compound; space group; theory; result
AuMg8Pt2; Immm; r2SCAN; "⟨q_Bader⟩(Mg) 1.50 e; ⟨q_Bader⟩(Pt) -4.13 e; ⟨q_Bader⟩(Au) -3.71 e"
Mn2O5Sr2; Cmmm; r2SCAN+U; "⟨q_Bader⟩(Sr) 1.60 e; ⟨q_Bader⟩(Mn) 1.72 e; ⟨q_Bader⟩(O) -1.33 e"
ilmenite-type magnesium metagermanate; R-3; r2SCAN; "⟨q_Bader⟩(Mg) 1.76 e; ⟨q_Bader⟩(Ge) 2.53 e; ⟨q_Bader⟩(O) -1.43 e"
Ba4BiP; P4/mmm; r2SCAN+rVV10; "⟨q_Bader⟩(Ba) 1.08 e; ⟨q_Bader⟩(Bi) -2.13 e; ⟨q_Bader⟩(P) -2.07 e"
Hf5MgPd6; Immm; r2SCAN; "⟨q_Bader⟩(Mg) 1.55 e; ⟨q_Bader⟩(Hf) 1.66 e; ⟨q_Bader⟩(Pd) -1.64 e"
SiTi3; P63/mmc; r2SCAN; "⟨q_Bader⟩(Ti) 0.68 e; ⟨q_Bader⟩(Si) -2.05 e"
Br2CeCs2S2; I4/mmm; r2SCAN+rVV10; "⟨q_Bader⟩(Cs) 0.83 e; ⟨q_Bader⟩(Ce) 1.97 e; ⟨q_Bader⟩(S) -1.08 e; ⟨q_Bader⟩(Br) -0.74 e"
Mg23TeY6; Fm-3m; r2SCAN; "⟨q_Bader⟩(Y) 1.30 e; ⟨q_Bader⟩(Mg) -0.26 e; ⟨q_Bader⟩(Te) -1.80 e"
B6H10 (nido-hexaborane); Cmc21; r2SCAN+rVV10; "⟨q_Bader⟩(B) 1.03 e; ⟨q_Bader⟩(H) -0.62 e"
V4MoSb4; I4/m; r2SCAN; "⟨q_Bader⟩(V) 0.84 e; ⟨q_Bader⟩(Mo) -0.26 e; ⟨q_Bader⟩(Sb) -0.77 e"
Ni3AuN; Cmmm; r2SCAN; "⟨q_Bader⟩(Ni) 0.55 e; ⟨q_Bader⟩(Au) -0.48 e; ⟨q_Bader⟩(N) -1.18 e"
AgAuF; P3m1; r2SCAN; "⟨q_Bader⟩(Ag) 0.54 e; ⟨q_Bader⟩(Au) 0.17 e; ⟨q_Bader⟩(F) -0.71 e"
Cu5Zn; C2/m; r2SCAN; "⟨q_Bader⟩(Cu) -0.04 e; ⟨q_Bader⟩(Zn) 0.20 e"
MnP2Rb2S6; P21/c; r2SCAN+rVV10; "⟨q_Bader⟩(Rb) 0.85 e; ⟨q_Bader⟩(Mn) 1.28 e; ⟨q_Bader⟩(P) 1.38 e; ⟨q_Bader⟩(S) -0.96 e"
CrLaO6Pd; P-31c; r2SCAN; "⟨q_Bader⟩(La) 2.30 e; ⟨q_Bader⟩(Pd) 1.56 e; ⟨q_Bader⟩(Cr) 2.19 e; ⟨q_Bader⟩(O) -1.01 e"
Ru4SnTa3; Pmmm; r2SCAN; "⟨q_Bader⟩(Ta) 1.25 e; ⟨q_Bader⟩(Ru) -1.04 e; ⟨q_Bader⟩(Sn) 0.41 e"
Ir4Nb3Ta; Pmma; r2SCAN; "⟨q_Bader⟩(Ta) 1.31 e; ⟨q_Bader⟩(Nb) 1.25 e; ⟨q_Bader⟩(Ir) -1.26 e"
BaO4Sc2; Pnma; r2SCAN; "⟨q_Bader⟩(Ba) 1.51 e; ⟨q_Bader⟩(Sc) 2.08 e; ⟨q_Bader⟩(O) -1.42 e"
BaMnSe3Zn; Cmcm; r2SCAN+rVV10; "⟨q_Bader⟩(Ba) 1.45 e; ⟨q_Bader⟩(Zn) 0.76 e; ⟨q_Bader⟩(Mn) 1.20 e; ⟨q_Bader⟩(Se) -1.14 e"
As2Ga2K3; Immm; r2SCAN+rVV10; "⟨q_Bader⟩(K) 0.75 e; ⟨q_Bader⟩(Ga) 0.07 e; ⟨q_Bader⟩(As) -1.19 e"
GeMn3Zr2; P63/mmc; r2SCAN; "⟨q_Bader⟩(Zr) 1.17 e; ⟨q_Bader⟩(Mn) -0.35 e; ⟨q_Bader⟩(Ge) -1.29 e"
Co6GaTi5; Immm; r2SCAN; "⟨q_Bader⟩(Ti) 1.35 e; ⟨q_Bader⟩(Co) -1.10 e; ⟨q_Bader⟩(Ga) -0.11 e"
F13KO8Re4; C2; r2SCAN+rVV10; "⟨q_Bader⟩(K) 0.92 e; ⟨q_Bader⟩(Re) 3.21 e; ⟨q_Bader⟩(O) -0.69 e; ⟨q_Bader⟩(F) -0.63 e"
GaPdU; P-62m; r2SCAN; "⟨q_Bader⟩(U) 1.40 e; ⟨q_Bader⟩(Pd) -1.23 e; ⟨q_Bader⟩(Ga) -0.17 e"
C2GeSnV4; P-6m2; r2SCAN; "⟨q_Bader⟩(V) 1.26 e; ⟨q_Bader⟩(Sn) -0.61 e; ⟨q_Bader⟩(Ge) -0.80 e; ⟨q_Bader⟩(C) -1.81 e"
Mn8Co2C; Pmmm; r2SCAN; "⟨q_Bader⟩(Mn) 0.32 e; ⟨q_Bader⟩(Co) -0.54 e; ⟨q_Bader⟩(C) -1.51 e"
Fe2NbO24P6V3; P1; r2SCAN+U; "⟨q_Bader⟩(Fe) 1.57 e; ⟨q_Bader⟩(Nb) 2.98 e; ⟨q_Bader⟩(V) 2.08 e; ⟨q_Bader⟩(P) 3.90 e; ⟨q_Bader⟩(O) -1.49 e"
Y2NiSn3; Cm; r2SCAN; "⟨q_Bader⟩(Y) 1.54 e; ⟨q_Bader⟩(Ni) -0.78 e; ⟨q_Bader⟩(Sn) -0.77 e"
LaN2P; C2/c; r2SCAN; "⟨q_Bader⟩(La) 2.07 e; ⟨q_Bader⟩(P) 1.83 e; ⟨q_Bader⟩(N) -1.95 e"
Ba2RuO5(OH); Cm; r2SCAN; "⟨q_Bader⟩(Ba) 1.64 e; ⟨q_Bader⟩(Ru) 2.33 e; ⟨q_Bader⟩(O) -1.03 e; ⟨q_Bader⟩(H) 0.57 e"
Sc3Ru2Cu; P4/mmm; r2SCAN; "⟨q_Bader⟩(Sc) 1.48 e; ⟨q_Bader⟩(Ru) -1.63 e; ⟨q_Bader⟩(Cu) -1.19 e"
Ag6CaF12; P1; r2SCAN; "⟨q_Bader⟩(Ag) 1.11 e; ⟨q_Bader⟩(Ca) 1.68 e; ⟨q_Bader⟩(F) -0.70 e"